Computed values

At the GGA-PBEsol level, a neutral cadmium monovacancy (site 2 of 4) in ordered CdS₀.₇₅Te₀.₂₅ in Pm (32-atom cell, from the pure elements) shows a formation energy of 3.4 eV. According to GGA-PBEsol, a neutral nitrogen interstitial defect in Ca₅SbSn₂ in I4/mcm (32-atom cell, from the pure elements) has a formation energy of -1.4 eV. According to rVV10, neutral interstitial sulfur in NbS₂Se₂Sn in P-3m1 (24-atom cell, from the pure elements) has a formation energy of 1.1 eV. At the LDA level, neutral antisite indium on the arsenic sublattice (site 2 of 2) in ordered In₀.₅Ga₀.₅P₀.₅As₀.₅ in P2 (24-atom cell, from the pure elements) (remark: doubtful: it includes the strain energy of another functional's geometry) shows a formation energy of 1.8 eV. At the PET-OMat-S (machine-learned potential) level, a neutral platinum monovacancy in Fe₄Pd₃Pt in Cmmm (32-atom cell, from the pure elements) shows a formation energy of 2.7 eV. At the LDA level, a neutral Si-on-C antisite in Zr4C2SiSn in P-6m2 (32-atom cell, from the pure elements) (remark: doubtful: it includes the strain energy of another functional's geometry) shows a formation energy of 2.0 eV. According to r2SCAN+D3(BJ)-ATM, a neutral indium monovacancy (site 2 of 5) in As₄Ga₂In₅P₃ in Cm (42-atom cell, from the pure elements) (remark: doubtful: it includes the strain energy of another functional's geometry) has a formation energy of 3.8 eV. At the GGA-PBEsol level, a neutral palladium monovacancy in AuPd₆Sn₁₂ in R-3 (38-atom cell, from the pure elements) (remark: doubtful) shows a formation energy of 1.4 eV. According to r²SCAN, a neutral gallium monovacancy in Ga₂In₅Sn₄ in C2/m (33-atom cell, from the pure elements) has a formation energy of 0.0 eV. At the vdW-DF level, a neutral Sb-on-As antisite (site 1 of 2) in In3PAsSb in Pmm2 (24-atom cell, from the pure elements) (remark: doubtful: it includes the strain energy of another functional's geometry) shows a formation energy of 0.7 eV. At the HSE06 level, neutral antisite aluminum on the molybdenum sublattice (site 1 of 2) in Al₂Mo₅Ru in P-4m2 (32-atom cell, from the pure elements) (remark: doubtful: it includes the strain energy of another functional's geometry) shows a formation energy of -0.3 eV. At the LDA level, a neutral molybdenum monovacancy in BrMo₃S₃ in R-3 (28-atom cell, from the pure elements) (remark: doubtful: it includes the strain energy of another functional's geometry) shows a formation energy of 2.6 eV. According to SCAN, a neutral Sn interstitial in Sn2GeSi9 in P1 (24-atom cell, from the pure elements) (remark: doubtful: it includes the strain energy of another functional's geometry) has a formation energy of 3.9 eV. At the GGA-PBEsol level, a neutral tin monovacancy (site 2 of 3) in CdPb₃Sn₃Te₇ in P1 (28-atom cell, from the pure elements) shows a formation energy of 1.3 eV. According to mBEEF, a neutral lead monovacancy in BrHPbSe in C2/m (24-atom cell, from the pure elements) (remark: doubtful: it includes the strain energy of another functional's geometry) has a formation energy of 2.2 eV. At the MACE-MPA-0 (machine-learned potential) level, a neutral oxygen monovacancy (site 1 of 3) in BaO₅Se₂ in C2/c (32-atom cell, from the pure elements) (remark: doubtful: it includes the strain energy of another functional's geometry) shows a formation energy of 2.1 eV.